formula  space group  theory  E$_{f}$ [eV/atom]
Fe2PtNi3  P4/mmm  DFT-PBEsol  -0.03